{"compound": "MgCu6O7", "space_group": "#12", "method": "MACE-MPA-0 (machine-learned potential)", "E_form [eV/atom]": -0.86}
{"compound": "ZnSnO3", "space_group": "#12", "system": "at 6 GPa", "method": "PBE", "longest center-to-vertex distance in the Sn coordination polyhedron [angstrom]": 2.201, "volumetric change [%]": -4.605}
{"compound": "PtCoFe6", "space_group": "#166", "method": "PET-OMat-S (machine-learned potential)", "K_0 [GPa]": 167}
{"compound": "Rb2Fe2ZnO4", "space_group": "C2/c", "method": "r2SCAN", "magnetic moment [μB per atom]": 0.00}
{"compound": "Ba2ZrPbO6", "space_group": "#123", "system": "ε_[001] = -1.5%, uniaxial", "method": "PW91", "calculated electronic band gap [eV]": 0.00}
{"compound": "MoSn2S3Se3", "space_group": "#156", "system": "at 0.5 GPa", "method": "PBEsol", "remark": "doubtful", "density of states within about 0.2 eV of the Fermi energy [states/eV per atom]": 0.200}
{"compound": "LiYPCl", "space_group": "#160", "system": "(0001) biaxial strain, ε = +0.75%", "method": "LDA", "calculated electronic band gap [eV]": 1.83}
{"compound": "TaSiC2", "space_group": "#186", "method": "PBEsol", "V/N [Å³/atom]": 12.2}